DFT results

intermediate of the gas-phase reaction Zr(N(CH3)2)4 + cyclo[NHSiH2NHSiH2] → Zr(NHSiH2NHSiH2N(CH3)2)(N(CH3)2)3, singlet, with both the old and the new bonds; second reactant: a molecular model of a silazane ring of two Si; surface modeled: silicon nitride by PW6B95-D3(BJ)//ωB97X-D3(BJ) (remark: not checked against measurements; a structure keeps a stray imaginary mode) → enthalpy at 298 K relative to the separated reactants -86.2 kJ/mol
amorphous Si3N4, surface groups: 4.3 NH2/nm² + 4.3 NH/nm², reaction N-H* + CoCp2 → N-Co(C5H5)* + CpH (CoCp2 = bis(cyclopentadienyl)cobalt), simulation cell cross-section 1.16 nm² by rev-vdW-DF2//r2SCAN+rVV10 (remark: not checked against measurements; its edge-sharing tetrahedra may be unusually reactive; its electronic state is in doubt; one patch of a glass that a learned potential made; the slab has a lower form) → reaction energy (from the separated reactants to the separated products) 1.72 eV, desorption energy of the gaseous product 1.84 eV
conversion of the ring species cyclo[C(CH2CH3)(O)CHCHCHCHCH]* to cyclo[C(CH2CH3)(O)CCHCHCHCH]* with release of H* onto Mo(321) by optB88-vdW//rev-vdW-DF2 (remark: the same calculation in rev-vdW-DF2 missed its lab check) → activation barrier from the adsorbed reactant 0.92 eV
gas-phase ion-pair formation e⁻ + Si(CH2Ph)Cl3 → Si(CH2Ph)Cl2⁺ (rearranged) + Cl⁻ + e⁻ by B2GP-PLYP-D3(BJ)//ωB97X-D3(BJ) (remark: not checked against measurements) → thermochemical threshold energy at 0 K 7.97 eV
the aqueous oxidation of the Si-Ge bond of SiH2F-GeH3 (a cluster model of SiGe) by H2O2, 3 further explicit waters, etchant at 1 mol/L, multistep oxidation by ωB97M-V/C-PCM//B3LYP-D4 (remark: this method missed its lab check; the change with temperature is unreliable; ωB97M-V's barriers for Ge and SiGe are far above those from measured etch rates) → log10 of the Eyring rate per bond in s⁻¹ (80 °C, 1 mol/L of etchant) -2.1
interstitial Mo in amorphous Zr2Al2O7, +3 charge state, average over supercells by r2SCAN (remark: not checked against measurements; a learned potential made the glass; a lower path may be missing; a saddle is unconfirmed) → barrier to migrate 10 Å from its lowest site 5.87 eV
amorphous phase of In-Ga-Zn-O with 4:2:3 cation stoichiometry, O atom (bonded to 2 In and 1 Zn at 1.89 to 2.05 Å) (the higher in coupling of 2 such), quenched sample no. 3, free of defects by LAK on r2SCAN geometries (remark: such values missed their lab check; a learned potential made the glass) → quadrupole coupling C_Q of ¹⁷O 5.13 MHz
the gas-phase dissociative electron attachment e⁻ + Ge(vinyl) → Ge⁻ + C2H3 by B2GP-PLYP-D3(BJ)//ωB97X-D3(BJ) (remark: not checked against measurements) → thermochemical threshold energy at 0 K 1.90 eV
amorphous In-Zn oxide (In:Zn = 1:1), O atom (of those within 4 Å) whose 1s level changes most at an O vacancy (charge +2) by HSE06 on r2SCAN geometries (remark: such values missed their lab check; a learned potential made the glass; some sites aren't minima in HSE06; some sites include a lasting rearrangement of the glass) → size of the quadrupole coupling C_Q of ¹⁷O (mean over 16 sites) 3.15 MHz, size of the quadrupole coupling C_Q of ¹⁷O (lowest of 16 sites) 1.48 MHz, size of the quadrupole coupling C_Q of ¹⁷O (highest of 16 sites) 6.73 MHz, scatter (1σ) of the size of the quadrupole coupling C_Q of ¹⁷O (over 16 sites) 1.35 MHz, size of the quadrupole coupling C_Q of ¹⁷O (mean over the 6 sites where it's bonded to 2 In and 2 Zn) 2.72 MHz, size of the quadrupole coupling C_Q of ¹⁷O (mean over the 4 sites where it's bonded to 3 In and 1 Zn) 2.26 MHz
an isolated pair of neutral H and Rh atoms, lowest electronic state found, spin-unrestricted by scalar-relativistic CCSD(T) (remark: unlike r2SCAN's) → net number of unpaired spins (0.3 Å apart) 0.00
PdAl2 (Fm-3m) by TASK (remark: not checked against measurements) → Fermi surface area summed over both spins 38.6 Å⁻², mean Fermi velocity 12.5 ×10⁵ m/s, density of states at the Fermi level 0.342 states/(eV atom)
single gas-phase pair of neutral V and Y atoms, lowest-lying state found, unrestricted orbitals by scalar-relativistic ωB97M-V (remark: unlike r2SCAN's) → net number of unpaired spins (1.2 Å apart) 2, net number of unpaired spins (1.3 Å apart) 2, net number of unpaired spins (1.4 Å apart) 2, net number of unpaired spins (1.5 Å apart) 2, net number of unpaired spins (1.6 Å apart) 2, net number of unpaired spins (2.2 Å apart) 6
interstitial Ir impurity in hydrogenated silicon carbonitride dielectric (amorphous SiCN:H, [H] = 39 at.%), q = +1 e, Fermi level in mid-gap, arithmetic mean over the global-minimum sites of the cells by r2SCAN+rVV10 on r2SCAN geometries (remark: not checked against measurements; the glass is a bond-switching model; the glass settled further in some cells) → solution energy (against bulk Ir) 2.27 eV, solution energy (against a free Ir atom) -5.30 eV
gas-phase dissociative ionization e⁻ + Te(iPr)Cl → TeCl⁺ + iPr + 2 e⁻ by CCSD(T)//ωB97X-D3(BJ) (remark: not checked against measurements) → thermochemical threshold energy at 0 K 10.98 eV
polar orthorhombic (Pca21) Hf0.5Zr0.5O2 with Mg on 3.12% of the cation sites and compensating vacancies on 1.56% of the O sites, (001) film, biaxial strain ε = +1%, one quasi-random cation arrangement in a Zr16Hf15MgO63 cell by r2SCAN+rVV10 → mean Bader charge of Mg 1.77 e, mean Bader charge of Hf 2.73 e, mean Bader charge of Zr 2.69 e, mean Bader charge of O -1.36 e
gaseous SiFClBr2, name: dibromochlorofluorosilane by ωB97M-V//ωB97X-D3(BJ) → change in the cation's energy on relaxing from the neutral's geometry -0.54 eV
amorphous SiO2 with 4.1 OH per 100 Å² of surface, bis(acetylacetonato)dicarbonylruthenium adsorbed on a full inhibitor layer of (dimethylamino)trimethylsilane (bound by SiMe3(NMe2) + H* → SiC3H9* + C2H7N; 2.8 per nm²), simulation cell cross-section 1.45 nm² by transition-state theory on optB88-vdW//r2SCAN+rVV10 (remark: not checked against measurements; one patch of a glass that a learned potential made; the slab has a lower form; with estimated vibrations) → Arrhenius activation energy of molecular desorption (250 °C) 1.05 eV, log10 of the rate constant of molecular desorption in s⁻¹ (150 °C) 6.2, log10 of the rate constant of molecular desorption in s⁻¹ (250 °C) 8.6, log10 of the rate constant of molecular desorption in s⁻¹ (350 °C) 10.2
α-AlF3(01-12) with one added AlF3 unit, reaction Al* + 3 F* + 2 CO(g) → AlF3(CO)2(g) at the added Al atom (originally bonded to 5 F), 1.92 nm² cell by ωB97M-V//r2SCAN+rVV10 (remark: not checked against measurements) → overall reaction energy per atom removed 2.35 eV
H2O* → OH* + H* on the Si-terminated Mo3Si(110) surface by harmonic transition-state theory on r2SCAN+rVV10//rev-vdW-DF2 (remark: the same calculation in rev-vdW-DF2 missed its lab check on barriers) → log10 of the forward rate constant in s⁻¹ (200 °C) 3.8, log10 of the forward rate constant in s⁻¹ (300 °C) 5.3, log10 of the forward rate constant in s⁻¹ (400 °C) 6.4, log10 of the backward rate constant in s⁻¹ (300 °C, per site at unit coverages) 2.1, log10 of the reaction probability per collision from the gas (300 °C) -4.7
amorphous InGaZnO4, O atom (neighbours Ga at 1.88 Å (which has 4 O), Zn at 1.95 Å (4 O), Ga at 1.98 Å (4 O), Zn at 2.26 Å (5 O)), defect-free, quenched sample 5, 1 eV broadening, energy scale calibrated to ZnO's measured peak by r2SCAN with half a core hole (remark: such values missed their lab check; a learned potential made the glass) → onset of the O K-edge absorption (where the cross-section reaches 0.25 Mb) 533.10 eV, centroid of the O K-edge absorption (over 528 to 548 eV) 538.91 eV, peak energy of the O K-edge absorption (the only peak) 537.4 eV
gas-phase dissociative electron attachment e⁻ + Hf(OMe)4(AsH3) → Hf(OMe)4⁻ + AsH3 by B2GP-PLYP-D3(BJ)//ωB97X-D3(BJ) (remark: not checked against measurements) → thermochemical threshold energy at 0 K 0.99 eV
electron ionization of gaseous Te(CF3)Cl with neutral loss of TeCl to leave CF3⁺ and 2 free electrons by ωB97M-V//ωB97X-D3(BJ) (remark: not checked against measurements) → thermochemical threshold energy at 0 K 11.01 eV
HfZrO4 (Pc), C on O's site, polar orthorhombic phase, Hf and Zr in alternate (001) planes, charge -1, spin 1/2, on the O site with 2 Hf and 2 Zr at a mean 2.19 Å, about C1 symmetry, nucleus: Zr with 6 O at 2.04 to 2.32 Å and 1 C at 2.19 Å, 2.19 Å from the atom with the most spin by r2SCAN on HSE06 geometries (remark: this charge is never the stable one; the isotropic part is numerically unsure by about 3 MHz; the isotropic part lacks core polarization; in a test radical the isotropic part was over 25% off the all-electron value) → isotropic ⁹¹Zr hyperfine coupling a -39.2 MHz
the gas-phase abstraction Si(CH3)4 + OH → Si(CH2)(CH3)3 + H2O by PBE0-D3(BJ)//ωB97X-D3(BJ) → reaction enthalpy at 298 K -66.4 kJ/mol
α-Al2O3 (R-3c), La on Al's site next to a vacancy of O, charge 0, atom: Al with 5 O at 1.83 to 2.03 Å, 1.9 Å from the defect by r2SCAN (remark: the vacancy's electrons may be shared out unevenly) → Bader charge of Al (ground state) 1.54 e, change in the Bader charge of Al (from the perfect crystal) -0.97 e
the reaction BNB* → BN* + B* on Ir(211) by rev-vdW-DF2 (remark: not checked against measurements) → reaction energy (each species adsorbed separately) -0.61 eV
clean W(110) surface, C atom (in C8H24N4Ta; bonded to 3 H and N; C-N 1.46 Å) of reacted Ta(NMe2)5 (split into C8H24N4Ta (on W) and C2H6N (on W)), θ = 0.88 nm⁻² by r2SCAN ΔSCF on r2SCAN+rVV10 geometries (remark: its lab check passed, but had no case like this; other products may be lower) → core-level C 1s binding energy (from the Fermi level, calibrated to one measured line) 285.58 eV
gaseous BO⁻, singlet, anion of: boron monoxide by ωB97X-D3(BJ) → zero-point energy 0.109 eV, harmonic wavenumber 1758 cm-1
amorphous HfO2 with 6.7 OH per nm², C atom (bonded to 4 C) of intact adsorbed tBuCOOH, coverage 0.84 per nm² by r2SCAN ΔSCF on r2SCAN+rVV10 geometries (remark: its lab check passed, but had no case like this; one small patch, and a learned potential made the glass; at best metastable, as a reacted form is lower) → core-level C 1s binding energy (from the vacuum level of the adsorbate-free surface, calibrated to one measured line) 290.54 eV
gas-phase dissociation GeMeF → GeF + CH3 by B2GP-PLYP-D3(BJ)//ωB97X-D3(BJ) (remark: not checked against measurements) → bond dissociation energy at 0 K 2.74 eV
the reaction CH2CHCHC* → CHCHCHC* + H* on Ru(10-11) by rev-vdW-DF2 (remark: not checked against measurements) → reaction energy (each species adsorbed separately) -0.44 eV
porous OSG (SiCOH) network of composition Si27C18O45H54 with three Si atoms for every two methyl groups, reaction Si-CH3 + HCl → Si-Cl + CH4 of one molecule with one Si-CH3 bond, scission of one 1.84 Å bond chosen for its low-energy product, with 3 O and 1 C around the attacked silicon and 3 H and 1 Si around the leaving carbon, whose other bonds lie 110°, 111° and 111° from it by r2SCAN+rVV10 (remark: this method missed its lab check on reaction energies; the glass is a bond-switching model) → reaction energy (from the free gas and the empty glass, with the by-product removed to the gas, negative if favourable) -1.08 eV